amorphous SiO2 (low density), one NH3 molecule, at one cell's bottleneck, centred 2.79 Å from the nearest atom of the undisturbed glass, closest contact H to O 2.28 Å by transition-state theory on r2SCAN+rVV10 (remark: not checked against measurements; the glass is a bond-switching model; may hold only below about 10^2 Pa; what the saddle joins is unconfirmed; the top is approximate, as no saddle converged; uncertain by an order of magnitude or more; a real film may be far more permeable) → log₁₀ gas permeability in mol·m/(m²·s·Pa), that cell, dilute limit, 25 °C -11.9